Formula & Space group & Method & E$_{f}$ [eV/atom] \\
\hline
monocalcium gallate (CaGa$_{2}$O$_{4}$) & No. 63 & r²SCAN+D3(BJ)-ATM & -2.45 \\